Calculated properties

## clean tantalum (110) surface, ordered monolayer of the thiol C11H22S (R-SH → RS* + ½ H2, R = undec-10-enyl), 3.72 molecules/nm², 2 per cell
BEEF-vdW on rev-vdW-DF2 geometries results
remark: this kind of calculation missed its lab check; such changes were mostly too negative
work function change upon coating: -1.81 eV

## gaseous Zn4(C5H9O)4(Et)4 (C5H9O has SMILES [O-]CC1CCC1), from the crystalline phase in I41/a with Z_prim = 2
rev-vdW-DF2 results
molecular dipole moment: 0.39 D
lowest harmonic vibrational frequency: 22 cm-1
average Zn–C bond length: 1.962 Å
average Zn–O bond length: 2.094 Å

## gaseous YCl2(NHtBu), name: (tert-butylamido)dichloroyttrium
G0W0@ωB97X-D3(BJ)//ωB97X-D3(BJ) results
remark: not checked against measurements
E_B of occupied level 19 (numbered from the HOMO, degenerate levels grouped): 27.2 eV
E_B of occupied level 20 (numbered from the HOMO, degenerate levels grouped): 33.1 eV

## gas-phase protonolysis TS for WO(CH3O)2F2 + CH3OH → WO(CH3O)3F + HF, reaction path with 2S+1 = 1
ωB97X-D3(BJ) results
breaking tungsten–fluorine bond distance: 2.33 Å
W-F Mayer bond order (breaking bond): 0.31
breaking hydrogen–oxygen bond distance: 1.22 Å
H-O Mayer bond order (breaking bond): 0.45
bond-forming W···O distance: 2.05 Å
Mayer bond order (MBO) of the W–O bond being formed: 0.67